DFT results

ordered Ta₀.₅Nb₀.₅N in P-6m2, No. 187
functional: rSCAN
density of states within about 0.4 eV of the Fermi level: 0.074 states/eV per atom

Ru₂Ni intermetallic in P-3m1, No. 164
functional: PBEsol
density of states within about 0.4 eV of the Fermi level: 1.300 states/eV per atom